Simulation summary

Task: estimate the r²SCAN result for a Ga atom (bonded to 4 O; 3.95 Å from the defect) at an O vacancy holding one H (charge -1; as H on metal; the missing O was bonded to 1 Ga and 3 Zn; nearest metals Zn at 1.3 Å, Ga at 1.7 Å, Zn at 2.0 Å, Zn at 2.1 Å and Zn at 3.2 Å) in amorphous ternary oxide containing gallium and zinc in a mole ratio of 1 to 2 (remark: not checked against measurements; a learned potential made the glass; it may ionize in a larger cell; metals trap two of the electrons, and in HSE06 such forms are almost never as stable as charge +1; without the cell's charged background, about 0.2 eV higher per unit of positive charge; with the core hole its sign may differ).
Answer: initial-state Ga 1s binding-energy shift (relative to its element's mean in the defect-free film) 0.12 eV and initial-state Ga 1s binding-energy shift (relative to the same atom without the defect) -0.28 eV

Q: What does r2SCAN on HSE06 geometries give for the Ca–Zr complex (Ca_Hf–Zr_Hf) in monoclinic HfO2 (P21/c) (charge -1, spin 1/2, about C1 symmetry, nucleus: O with 1 O at 2.13 Å and 4 Hf at 2.21 to 2.34 Å, 2.13 Å from the atom with the most spin) (remark: this charge is never the stable one)?
A: The quadrupole coupling eQVzz/h of ¹⁷O is -5.53 MHz and the net spin on the atom (in its Voronoi cell) is 0.348 electrons.

Q: What does HSE06 on r2SCAN geometries give for interstitial F at the C core of the basal 90° Shockley partial in SiC (P63mc) (4H polytype, Burgers vector 1/3⟨1-100⟩, line along ⟨11-20⟩, glide plane (0001), core structure: glide set, with the double-period reconstruction, one defect per 12.3 Å of line) (remark: the same calculation in r2SCAN missed its lab check in Si)?
A: The binding energy to the dislocation (positive if they attract, Fermi level at mid-gap, charge 0 at the core and -1 in the bulk) is 2.05 eV, the binding energy to the dislocation (positive if they attract, charge +1) is 2.76 eV and the binding energy to the dislocation (positive if they attract, charge -1) is 1.70 eV.

Q: What does ωB97X-D3(BJ) give for gaseous Zn(dmp)2⁺ (doublet, cation of: bis(3-dimethylaminopropyl)zinc)?
A: The largest C-Zn-N angle is 145 degrees and the N-Zn-N angle is 117 degrees.

Task: estimate the r2SCAN+rVV10 result for a free-standing (001) film of 6 cation layers cut from monoclinic (P21/c) Hf0.5Zr0.5O2 (Hf and Zr in alternate planes, 2×1 cell, bare, doped with 1 Be for Hf and 1 O vacancy per 53 Å² cell, dopants in the middle layers) (remark: not checked against measurements).
Answer: solution energy (taking up wurtzite BeO and giving off monoclinic HfO2) 2.373 eV per Be

Task: estimate the harmonic transition-state theory on rev-vdW-DF2 result for *IrF6 → *IrF5 + *F on CO*-precovered Ir(211), 7.3 CO* nm⁻² (surface cell area 1.09 nm²) (remark: this method missed its lab check on clean surfaces' barriers; the layer has a lower arrangement that the search missed; the barrier may be too high, as the path starts above the reactants' lowest state; the layer rearranges into a higher form than its reference, and a lower one may exist; any barrier to entering the layer is left out; may be too fast, as any rise to the separated fragments isn't counted).
Answer: log10 of the reaction probability per collision from the gas (300 °C, if the layer doesn't block it) 0.0

Q: What does ωB97M-V/SMD//B3LYP-D4 give for the aqueous oxidation of the Si-Si bond of SiH(OH)-SiH2 in the ring SiH(OH)(SiH2)5 (a cluster model of amorphous silicon) by H2O2 (3 extra explicit H2O, [etchant] = 1 M, multistep oxidation pathway) (remark: this method missed its lab check)?
A: The Gibbs energy barrier at 25 °C (largest rise from the reactants or any minimum reached first) is 89.4 kJ/mol, the log10 of the Eyring rate per bond in s⁻¹ (25 °C, 1 mol/L of etchant) is -2.9 and the log10 of the second-order Eyring rate constant per bond in L mol⁻¹ s⁻¹ (25 °C, dilute limit) is -2.9.

Q: What does r²SCAN give for a-In2O3:O_i (where, in charge state 0, a peroxide bond joins an O with 2.16 and 2.22 Å bonds to In and an O with 2.11, 2.33 and 2.53 Å bonds to In) (remark: a learned potential made the glass; not checked against measurements, and a related check on crystals missed; the RPA puts such levels lower in energy; one site in one model)?
A: The transition level below conduction band (0/-2) is 0.60 eV.

Q: What does r²SCAN give for a Zn atom (bonded to 4 O; 3.84 Å from the defect) at an O vacancy holding one H (charge +1; as H on metal; the missing O was bonded to 2 Ga and 1 Zn; nearest metals Ga at 1.8 Å, Ga at 2.7 Å, Zn at 3.0 Å, Zn at 3.5 Å and Ga at 3.6 Å) in amorphous ternary oxide containing gallium and zinc in a mole ratio of 1 to 1 (remark: such values missed their lab check; a learned potential made the glass)?
A: The quadrupole coupling C_Q of ⁶⁷Zn is 19.4 MHz and the field-gradient asymmetry η is 0.65.

Task: estimate the harmonic transition-state theory on optB88-vdW//rev-vdW-DF2 result for the reaction Ru(C6H6)(tmm)* → Ru(CH2C(CH)CH2)(C6H6)* + H* on Ru(0001) precovered with 7.5 NH per nm² (1.59 nm² cell, tmm: trimethylenemethane) (remark: the same calculation in rev-vdW-DF2 missed its lab check on clean surfaces' barriers; the layer has a lower arrangement that the search missed; may be too fast, as any rise to the separated fragments isn't counted).
Answer: log10 of the forward rate constant in s⁻¹ (200 °C) 6.1, log10 of the forward rate constant in s⁻¹ (300 °C) 7.2 and log10 of the forward rate constant in s⁻¹ (400 °C) 8.0

Task: estimate the r²SCAN result for a Ga atom (bonded to 4 O; 3.96 Å from the defect) at an O vacancy holding one H (charge -1; as H on metal; the missing O was bonded to 2 In, 1 Ga and 1 Zn; nearest metals In at 1.8 Å, Zn at 1.9 Å, Ga at 2.3 Å, In at 2.6 Å and Zn at 3.0 Å) in amorphous InGaZnO4 (remark: not checked against measurements; a learned potential made the glass; it may ionize in a larger cell; metals trap two of the electrons, and in HSE06 such forms are almost never as stable as charge +1; without the cell's charged background, about 0.2 eV higher per unit of positive charge; with the core hole its sign may differ).
Answer: initial-state Ga 1s binding-energy shift (relative to its element's mean in the defect-free film) -0.16 eV and initial-state Ga 1s binding-energy shift (relative to the same atom without the defect) -0.07 eV

Q: What does r²SCAN give for an H atom (neighbours Ga at 1.56 Å (which has 3 O), In at 2.34 Å (4 O); nearest O at 2.69 and 2.75 Å; H at 2.15 Å) at an O vacancy holding two H (charge 0; as two H on metals; the missing O was bonded to 1 In and 2 Ga; nearest metals Ga at 2.0 Å, In at 2.1 Å, Ga at 2.5 Å, In at 3.0 Å and Ga at 3.4 Å) in amorphous In-Ga-Zn oxide (In:Ga:Zn = 2:3:1) (remark: such values missed their lab check, which had only other elements; a learned potential made the glass)?
A: The quadrupole coupling C_Q of ²H is 0.078 MHz and the field-gradient asymmetry η is 0.12.